| Compound | Space group | Method | Remark | Formation energy [eV per atom] | experiment |
|---|---|---|---|---|---|
| rhombohedral Ba4MgSe5 | R-3m | DFT-r2SCAN | - | -2.1 | - |
| tetragonal ZrAuAl2 | P4/mmm | DFT (LDA) | - | -0.6 | - |
| Hf5S2Se6Te2 | P3m1 | rVV10 | - | -1.2 | - |
| BaV2PdO8 | P-3 | r2SCAN+D3(BJ)-ATM | - | -2.2 | - |
| In8As7Sb | P-4m2 | PET-OMat-S+D3(BJ) (machine-learned potential) | - | -0.1 | - |
| orthorhombic MoAl | Cmmm | DFT-HSE06 | doubtful: it includes the strain energy of another functional's geometry | -0.2 | - |
| rhombohedral LaCuSe2 | R-3m | DFT-PBEsol | - | -1.1 | - |
| tetragonal Sc3GaAlN5 | I4mm | DFT-PBEsol | - | -1.4 | - |
| ZrVC | I-42d | r2SCAN+SOC | - | -0.5 | - |
| rhombohedral CdTl4Sb4Se | R3m | DFT-r2SCAN | - | 0.0 | - |
| orthorhombic Ti3Ru | Immm | RPA@r2SCAN | - | -0.4 | - |
| monoclinic SrZn2Ge2 | C2/m | DFT-HSE06 | doubtful: it includes the strain energy of another functional's geometry | -0.4 | - |
| orthorhombic Zn2CuAl | Cmmm | r2SCAN-L | doubtful: it includes the strain energy of another functional's geometry | 0.0 | - |
| monoclinic Ag2CdSiSe2Te2 | C2 | PBEsol+D3 | doubtful: it includes the strain energy of another functional's geometry | -0.2 | - |
| cubic SrAg4In | F-43m | r2SCAN-L | - | -0.2 | - |
| ZrNbRu | I4mm | r2SCAN+SOC | - | -0.4 | - |
| monoclinic Sc8S5O7 | C2 | vdW-DF-cx | doubtful: it includes the strain energy of another functional's geometry | -2.9 | - |
| tetragonal indium monobismuthide (InBi) | P4/nmm | DFT-HSE06 | doubtful: it includes the strain energy of another functional's geometry | 0.0 | - |
| orthorhombic Hf2Nb2N3 | Imm2 | DFT-HSE06 | doubtful: it includes the strain energy of another functional's geometry | -1.3 | - |
| tetragonal CaScPt2Al | I-4m2 | DFT-r2SCAN | - | -1.1 | - |
| orthorhombic potassium cyanide (KCN) | Pmmn | DFT-PBEsol | - | -0.2 | KCN (Fm-3m): formation enthalpy -113 kJ/mol (298 K) |
| tetragonal RbNaOsO4 | I-4 | MACE-MPA-0 (machine-learned potential) | - | -1.5 | - |
| orthorhombic ZrVCo | Imma | DFT-r2SCAN | - | -0.2 | - |
| tetragonal Rh4Pt | I4/m | DFT-PBEsol | - | 0.0 | - |